Simulation summary

Within rev-vdW-DF2, the reaction Al(CH3CH(CH2)CH3)(dmap)* → Al(CH3CH(CH2)CH3)* + dmap* on Al/Cu-terminated θ-CuAl2(101) (dmap: 1-dimethylamino-2-propoxide) (remark: this method puts whole depositions too far uphill) is found to have a reaction energy at infinite separation of the adsorbed species of 0.44 eV. Vanadium (V, which isn't a vacancy) on Si's site next to interstitial C in 4H-SiC (P63mc) (4H polytype, charge +2, spin 1/2, on the quasi-cubic site of Si, about Cs symmetry, nucleus: C with 1 C at 1.46 Å, 3 Si at 1.91 to 2.17 Å and 1 V at 2.13 Å, 2.13 Å from the atom with the most spin) was studied in PBEsol on HSE06 geometries, where its ¹³C Fermi contact term a equals -6.39 MHz, its dipolar ¹³C hyperfine coupling constant T (A∥ = a_iso + 2T) equals 6.67 MHz and its Voronoi spin population of the atom equals 0.067 electrons. The removal of one surface atom as AsCl3(g) on In0.5Ga0.5As(110) + 16.5 Cl/nm² (adsorbed on the bare surface) (1.46 nm^2 surface supercell) was studied in rev-vdW-DF2//r²SCAN+rVV10 (remark: not checked against measurements; a rebuilt layer, which a real surface needn't reach; an upper bound; the alloy is an ordered stand-in), where its removal energy at the easiest site found, with any ligands taken from the surface equals 1.45 eV. the reaction Ru(C2H5)Cp(CO)2* → Ru(CH3CH)Cp(CO)2* + H* on Ru(10-15) precovered with 8.9 CO per nm² (1.69 nm² cell) was studied in rev-vdW-DF2 (remark: this method missed its lab check on clean surfaces' barriers; it binds differently on the clean surface), where its change in transition-state energy from the clean surface, with both energies relative to the gas equals 0.56 eV. Within r²SCAN+rVV10, the Ruddlesden-Popper phase Sr4Ti3O10 with 1 La-for-Sr and 1 Na-for-Sr substitutions per 2 formula units (lowest-energy arrangement found, stress-free, space group P1, axes of the ideal Ruddlesden-Popper cell with a ≤ b) (remark: not checked against measurements; the Ruddlesden-Popper cell can't hold tilts that may lower it; includes local shifts around the defects) is found to have a mean polar off-centring of titanium along the a axis of 0.014 Å, an average polar shift of Ti in the b direction of 0.002 Å and an average c-axis polar displacement of titanium atoms of 0.027 Å. Within r²SCAN ΔSCF, an In atom (neighbours O at 2.18, 2.22, 2.22, 2.25 and 2.44 Å; H at 1.79 Å; nearest metal Zn at 3.00 Å; 1.79 Å from the defect) at an O vacancy holding one H (charge -1; as H on metal; the missing O was bonded to 3 In; nearest metals In at 2.1 Å, In at 2.6 Å, In at 2.6 Å, Ga at 2.6 Å and Ga at 3.1 Å) in amorphous In-Ga-Zn-O (In:Ga:Zn = 2:1:3) (remark: not checked against measurements; a learned potential made the glass; the structure isn't a minimum in HSE06; it may ionize in a larger cell; metals trap two of the electrons, and in HSE06 such forms are almost never as stable as charge +1; without the cell's charged background, about 0.2 eV higher per unit of positive charge) is found to have an In 3d core-level binding energy shift relative to the In average in the defect-free film of 0.10 eV. bulk GaP (F-43m) in which 3.12% of the gallium sites are occupied by magnesium (impurity density 7.7×10²⁰ cm⁻³) (periodically repeated neutral dopants, lattice constants fixed at the undoped r2SCAN values, no SOC) was studied in HSE06 on r²SCAN geometries (remark: this method missed its lab check), where its hole conductivity effective mass equals 0.470 mₑ and its unscreened plasma energy ħω_p equals 1.50 eV. the surface reaction OCCH2CC(O)O_ads → CH2CC(O)O_ads + CO_ads over Ir(100) was studied in harmonic transition-state theory on r²SCAN+rVV10//rev-vdW-DF2 (remark: the same calculation in rev-vdW-DF2 missed its lab check on barriers), where its log10 kf(200 °C) in s⁻¹ equals 5.8, its log10 kf(300 °C) in s⁻¹ equals 7.2, its log10 kf(400 °C) in s⁻¹ equals 8.2 and its lg(k_rev/s⁻¹) at 300 °C, site-normalised, unit coverages equals -2.2. Fluorine at the oxygen position neighboring yttrium at the titanium position (F_O–Y_Ti) in anatase TiO2 (#141) (charge +1, spin 1/2, about C2v symmetry, nucleus: Ti with 6 O at 1.82 to 2.14 Å, 2.14 Å from the atom with the most spin, mean of 2 alike) was studied in PBEsol on HSE06 geometries (remark: a lower, rearranged state exists), where its A_iso(⁴⁷Ti) equals 2.33 MHz, its ⁴⁷Ti anisotropic hyperfine coupling b (A∥ = a + 2b) equals -0.09 MHz, its ⁴⁷Ti QCC equals 25.1 MHz and its Voronoi spin population of the atom equals -0.019 electrons. Within rev-vdW-DF2, nickel replacing one tantalum atom 0.9 Å below the nitrogen-terminated (10-11) face of ε-phase TaN (remark: this method missed its lab check on pure metals; a host atom moved far off its site) is found to have a substitutional incorporation energy of Ni from its ferromagnetic elemental solid, with the displaced Ta placed in solid Ta of 2.10 eV and an E_segr from a like site at 3.3 Å depth to this site (negative if exothermic) of -1.08 eV. Within PBEsol at r²SCAN's lattice, lithium at the zinc position neighboring lithium at the zinc position (Li_Zn–Li_Zn) in ZnSe (charge 0, Cs symmetry, local vibrational mode: the highest of 4) is found to have a harmonic vibrational frequency (64-site supercell, single k-point) of 483 cm⁻¹. Within LDA, a bilayer of α-In2Se3-type In2Te3 (fourfold side down) sliding from AbBcA BcCaB to AbBcA CaAbC stacking (bottom-up stacking notation, uppercase anions) (remark: not checked against measurements; a layer's own planes slip at some shifts, so it may keep its form only by symmetry) is found to have a unit-cell parameter frozen at the single-layer value of 4.264 Å.